Calculated properties

rev-vdW-DF2 run on fragmentation of surface-bound SiI2N(CH3)2 into N(CH3)2 and SiI2 adsorbates on ZrSi2(021) (Si as the terminating layer, unit cell edges c < a < b) (remark: not checked against measurements) finished: reaction energy with each species adsorbed separately = -0.55 eV
LC-ωPBE-D3(BJ)/SMD//B3LYP-D4 with no outer waters and a literature proton hydration energy run on the aqueous equilibrium [Pd(CH3N5)(OH)(H2O)2]⁺ ⇌ [Pd(CH2N5)(OH)(H2O)2] + H⁺, ligand, in any protonation state: 5-aminotetrazolate (remark: the same calculation in ωB97M-V/SMD missed its lab check; the method's mean absolute error on like measurements is 4.1 log units) finished: dissociation constant (pKa, 25 °C) = 5.7
r2SCAN+rVV10 run on initially clean Si(100)-p(2×2) with buckled dimers after adsorption of 5.1 I atoms per nm², reaction 1/2 I2(g) → I(surface), periodic surface cell, 1.18 nm² in area (remark: this method missed its lab check on metals) finished: avg. reaction energy, zero to current coverage = -1.99 eV, avg. reaction energy, initial coverage 3.4 nm⁻², final coverage as stated = -1.88 eV
transition-state theory on RPBE with PBEsol's prefactor run on isolated Mg adatom at the A-type step (square microfacet) of Ti(0001) (remark: the same calculation in r2SCAN+rVV10 missed its lab check on barriers; only a scale, as the barrier is under 3 kT) finished: rate constant k(400 °C) per path for hops along the step's lower edge = 2.8e+11 s⁻¹
RPBE on r2SCAN+rVV10 geometries run on a shorted capacitor of wurtzite Zn0.67Mg0.33O (0001) between Ru(0001) electrodes, 8 cation planes thick, ordered alloy with zigzag chains of the rarer cation, hcp Ru strained to fit the film, abrupt single-domain model (remark: the same calculation in r2SCAN+rVV10 missed its lab check; a band edge is near the Fermi level in r2SCAN+rVV10, so carriers may spill into the film; includes any change in the interface's bonding) finished: ΔφBn on switching P from pointing toward the electrode to pointing away from it = -0.99 eV
DFT-LDA run on polar orthorhombic Hf0.5Zr0.5O2 (space group 29) with cation-site La at 12.5% and compensating O vacancies on 3.12% of the O sublattice, in-plane cell vectors of the polar phase's (111) plane scaled by 0% biaxial strain, own orientation of lowest energy, one special quasi-random Hf14Zr14La4O62 cell (remark: not checked against measurements) finished: energy relative to the polar orthorhombic Pca2_1 film = 0.0 meV per formula unit
HSE06 ΔSCF run on HfO2/SiO2 on strained Si0.5Ge0.5(001) lattice-matched in plane to Si, mean line of the regular O atoms inside the amorphous SiO2 on the channel's upper face in a stack (remark: one small model of the interface; the alloy is an ordered stand-in) finished: O 1s core-level energy below the Si0.5Ge0.5 valence band maximum, with one-point calibration to experiment = 532.53 eV
HSE06 on r2SCAN geometries run on a-Ga-Zn-O (cation ratio Ga:Zn = 2:1), O atom (bonded to 3 Ga; 2.94 Å from the defect) at an O vacancy holding two H (charge +2; as one H on metal and a hydroxyl; the missing O was bonded to 2 Ga and 2 Zn; nearest metals Ga at 1.9 Å, Zn at 1.9 Å, Ga at 2.4 Å, Zn at 2.5 Å and Zn at 3.3 Å) (remark: such values missed their lab check; a learned potential made the glass) finished: ¹⁷O quadrupolar coupling constant C_Q = 6.20 MHz
LAK on r2SCAN geometries run on amorphous In-Ga-Zn oxide (In:Ga:Zn = 2:3:1), In atom (neighbours O at 2.08, 2.09, 2.11, 2.16 and 2.29 Å; nearest metal Ga at 3.00 Å; 2.31 Å from the defect) at an O vacancy (charge +2; the missing O was bonded to 2 In and 2 Ga; nearest metals Ga at 2.1 Å, In at 2.3 Å, Ga at 2.4 Å, In at 2.7 Å and Ga at 3.3 Å) (remark: such values missed their lab check, which had only other elements; a learned potential made the glass) finished: ¹¹⁵In quadrupolar coupling constant C_Q = -212 MHz, EFG asymmetry parameter η = 0.61
optB86b-vdW on r2SCAN geometries run on wolfram (No. 223), diffusion of interstitial Li (remark: the same calculation in r2SCAN missed its lab check) finished: highest saddle-point energy relative to the substitutional solute = 3.50 eV
r2SCAN meta-GGA run on gallium mononitride, substitutional Cd impurity at the Ga site complexed with H in an interstitial position, charge 0, atom: N with 1 H at 1.03 Å, 3 Ga at 1.99 to 2.00 Å and 1 Cd at 2.36 Å, 1.0 Å from the defect finished: QTAIM atomic charge of N in the ground state = -1.55 e, N Bader charge variation ΔQ with respect to the perfect lattice = 0.06 e
RPBE//r2SCAN+rVV10 run on initially unpassivated ruthenium (10-10) surface with hydrogen adsorbed to an areal density of 17.4 atoms/nm², periodic surface cell, 0.92 nm² in area (remark: r2SCAN+rVV10 missed its lab check on level shifts; r2SCAN+rVV10's magnetism here may be an artefact) finished: φ = 4.95 eV, modification-induced work function change, ΔΦ = 0.38 eV
r2SCAN meta-GGA run on a Ga dangling bond (backed by three As) near the interface of HfO2 on GaAs(110), 1.0 Å into the GaAs from interface 2, the lower (110) face of GaAs against HfO2, total charge 0, reaction: Ga• + HF → Ga-F + H (remark: one path at one site in one model; not checked against measurements) finished: reaction energy ΔEr with non-interacting reactants and non-interacting products = 0.44 eV
r2SCAN+rVV10 run on zirconium disulphide (No. 164), 1T polytype, shear on the (0001) plane along [-1100], all other stress components relaxed (remark: the indices depend on the axes' setting, which may be turned 180° about c from the usual one) finished: initial shear modulus = 10 GPa
rev-vdW-DF2 run on reaction Mo((CH3)3CN)2(NH2)* → Mo((CH3)3CN)(NH2)* + (CH3)3CN* on Mo/N-terminated β-Mo2N(001) (remark: this method missed its lab check; the program warned about an electronic state; only an estimate, as no saddle converged) finished: activation energy (Ea) relative to the adsorbed reactant state = 0.89 eV
PBE0-D3(BJ)/SMD//B3LYP-D4 run on the aqueous cleavage of the Ga-N bond of GaF2(H2O)-NHGa(OH)2(H2O) (a cluster model of GaN) by HF2⁻, 3 further explicit waters, etchant at 1 mol/L, a path on which the metal first binds the new group (remark: this method missed its lab check; rough, as its top isn't a saddle; the metal has fewer neighbors than in many solids, so may react far more easily than its film; the metal may hold too few waters; ωB97M-V's barriers on metals are below measured ones; forms with a further bridge, which can be much lower, were left out) finished: effective activation Gibbs energy at 25 °C (maximum rise above the lowest preceding minimum, reactants included) = 64.4 kJ mol⁻¹, lg(k/s⁻¹) per bond from Eyring theory at 25 °C and c(etchant) = 1 mol/L = 1.5